Calculated properties

Formula  Case  Functional  Normal stress under 31.5% tensile strain [GPa]  Normal stress under 33% tensile strain [GPa]  Normal stress under 36% tensile strain [GPa]  Normal stress under 39% tensile strain [GPa]
a perfect crystal of fcc Cu  pulled normal to (55-1) at 0 K with the lateral lattice held and no shear, in its smallest cell, which allows no slip, tension positive  RPBE  16.6  16.6  16.5  16.3